{"compound": "double perovskite LiLa2SbO6", "method": "HSEsol+SOC", "theoretical bandgap [eV]": 6.0}
{"compound": "ordered Mg0.5Hg0.5Se", "space_group": "P21/m, #11", "system": "silver at the mercury position, 1 in 8", "method": "HSE06 hybrid DFT", "substitutional energy [eV]": 1.0}